MS-B86bl predicts that cubic ZrCoCuZn [F$\bar{4}$3m, No. 216] has a density of states within about 0.2 eV of the Fermi level of 0.457 states/eV per atom, a mean Fermi velocity of 3.825 10⁵ m/s, a spin polarisation near the Fermi level of 12.60 % and a largest spin moment on one atom of 1.551 μB.
DFT-HSE06 gives trigonal MgPb$_{2}$SSe$_{2}$ [P$\bar{3}$m1, No. 164] a calculated band gap of 1.01 eV.